Computed values

Cl on O's site in amorphous In-Zn oxide (In:Zn = 1:5) (charge +1, as a chloride ion, with Cl bonded to In at 2.58 Å, In at 2.64 Å, In at 2.73 Å) was studied in r²SCAN (remark: a learned potential made the glass), where its harmonic wavenumber of the highest localised defect vibration (host immobilised) equals 220 cm-1 and its Bader effective charge of that Cl equals -0.66 e.

a molecule of N₂ occupying an interstice in an amorphous oxide of Ga and Zn in the atomic ratio 5:1 (Q = 0, molecular N₂ configuration, N–metal coordination number 0 for both atoms) was studied in r²SCAN (remark: a learned potential made the glass), where its harmonic wavenumber of the highest localised defect vibration (host immobilised) equals 2384 cm-1.

Within r²SCAN, F on O's site in amorphous InGaZnO4 (cooled at 270 K/ps) (charge +1, as a fluoride ion, with F bonded to Ga at 1.93 Å, In at 2.14 Å) (remark: a learned potential made the glass) is found to have a harmonic wavenumber of the highest localised defect vibration (host immobilised) of 483 cm-1 and a Bader effective charge of that F of -0.80 e.

Within r²SCAN, the chlorine-on-oxygen substitutional defect in amorphous indium-gallium-zinc oxide (In:Ga:Zn molar ratio of 3:1:1) (charge +1, as a chloride ion, with Cl bonded to In at 2.52 Å, In at 2.53 Å) (remark: a learned potential made the glass) is found to have a harmonic wavenumber of the highest localised defect vibration (host immobilised) of 276 cm-1 and a Bader effective charge of that Cl of -0.65 e.

Cl_i in a-In-Ga-O (In:Ga = 1:5) (charge -1, as a chloride ion, with Cl bonded to Ga at 2.51 Å) was studied in r²SCAN (remark: a learned potential made the glass), where its harmonic wavenumber of the highest localised defect vibration (host immobilised) equals 208 cm-1 and its Bader effective charge of that Cl equals -0.72 e.